gaseous [Pb(OEt)2]2 / PBE0-D3(BJ) / dipole moment: 0.18 D / HOMO energy: -6.78 eV / theoretical HOMO-LUMO gap: 5.35 eV / zero-point energy: 731.8 kJ/mol / standard entropy at 298 K: 675 J/(mol K) / harmonic wavenumber of the strongest infrared band: 1093 cm-1
isolated neutral I–Cs atom pair, lowest electronic state found, positive when Cs carries the partial positive charge / scalar-relativistic r2SCAN / dipole moment (2.4 Å apart): 5.68 D / dipole moment (2.6 Å apart): 7.07 D / dipole moment (2.8 Å apart): 8.35 D
isolated neutral Ca–Sb atom pair, lowest electronic state found, positive when Sb carries the partial positive charge / scalar-relativistic r2SCAN / dipole moment (1.2 Å apart): -5.77 D / dipole moment (1.3 Å apart): -2.07 D / dipole moment (1.4 Å apart): -2.21 D / dipole moment (1.5 Å apart): -2.14 D / dipole moment (1.6 Å apart): -2.03 D / dipole moment (1.8 Å apart): -3.37 D
gaseous BiMe2(OtBu) / PBE0-D3(BJ) / dipole moment: 1.64 D / HOMO energy: -6.57 eV / theoretical HOMO-LUMO gap: 5.94 eV / zero-point energy: 515.9 kJ/mol / standard entropy at 298 K: 479 J/(mol K) / harmonic wavenumber of the strongest infrared band: 1226 cm-1
isolated neutral Cu–Y atom pair, lowest electronic state found, positive when Y carries the partial positive charge / scalar-relativistic r2SCAN / dipole moment (0.25 Å apart): -1.25 D / dipole moment (0.3 Å apart): 6.98 D / dipole moment (0.35 Å apart): 5.87 D / dipole moment (0.4 Å apart): 3.81 D / dipole moment (0.45 Å apart): 2.11 D / dipole moment (0.5 Å apart): 1.52 D
gaseous CrCp(CO)2(NO) / PBE0-D3(BJ) / dipole moment: 3.30 D / HOMO energy: -6.48 eV / theoretical HOMO-LUMO gap: 4.97 eV / zero-point energy: 293.4 kJ/mol / standard entropy at 298 K: 439 J/(mol K) / harmonic wavenumber of the strongest infrared band: 1863 cm-1
gaseous Hf(MeCp)(OEt)3 / PBE0-D3(BJ) / dipole moment: 1.20 D / HOMO energy: -6.65 eV / theoretical HOMO-LUMO gap: 6.44 eV / zero-point energy: 844.5 kJ/mol / standard entropy at 298 K: 646 J/(mol K) / harmonic wavenumber of the strongest infrared band: 1205 cm-1
gaseous Cu(nacnac)(NMe3), nacnac: N,N'-dimethyl-2,4-pentanediiminato / PBE0-D3(BJ) / dipole moment: 3.87 D / HOMO energy: -4.51 eV / theoretical HOMO-LUMO gap: 4.16 eV / zero-point energy: 829.6 kJ/mol / standard entropy at 298 K: 568 J/(mol K) / harmonic wavenumber of the strongest infrared band: 2985 cm-1
gaseous BMe2(CH2tBu) / PBE0-D3(BJ) / dipole moment: 0.15 D / HOMO energy: -7.99 eV / theoretical HOMO-LUMO gap: 7.72 eV / zero-point energy: 594.4 kJ/mol / standard entropy at 298 K: 428 J/(mol K) / harmonic wavenumber of the strongest infrared band: 3110 cm-1
gaseous AlH(PH3), name: hydrido(phosphine)aluminium / ωB97M-V without VV10//ωB97X-D3(BJ) / dipole moment: 2.71 D
gaseous NbCl5(OH2) / PBE0-D3(BJ) / dipole moment: 2.86 D / HOMO energy: -8.58 eV / theoretical HOMO-LUMO gap: 4.58 eV / zero-point energy: 84.3 kJ/mol / standard entropy at 298 K: 455 J/(mol K) / harmonic wavenumber of the strongest infrared band: 390 cm-1
gaseous AlMe2F / PBE0-D3(BJ) / dipole moment: 1.95 D / HOMO energy: -7.94 eV / theoretical HOMO-LUMO gap: 7.37 eV / zero-point energy: 192.0 kJ/mol / standard entropy at 298 K: 345 J/(mol K) / harmonic wavenumber of the strongest infrared band: 846 cm-1
an isolated pair of neutral Lu and Pt atoms, lowest electronic state found, positive if the Pt end is positive / scalar-relativistic r2SCAN / dipole moment (1 Å apart): -4.73 D / dipole moment (1.1 Å apart): -4.71 D / dipole moment (1.2 Å apart): -4.62 D / dipole moment (1.3 Å apart): -0.91 D / dipole moment (1.4 Å apart): -1.14 D / dipole moment (1.5 Å apart): -1.29 D
gaseous Al(SH)3, name: tris(sulfanyl)aluminium / ωB97M-V without VV10//ωB97X-D3(BJ) / dipole moment: 0.05 D
gaseous WF5(SH) / PBE0-D3(BJ) / dipole moment: 1.88 D / HOMO energy: -8.86 eV / theoretical HOMO-LUMO gap: 4.37 eV / zero-point energy: 56.6 kJ/mol / standard entropy at 298 K: 404 J/(mol K) / harmonic wavenumber of the strongest infrared band: 695 cm-1
gaseous BH2(PH3), name: dihydrido(phosphine)boron / ωB97M-V without VV10//ωB97X-D3(BJ) / dipole moment: 3.32 D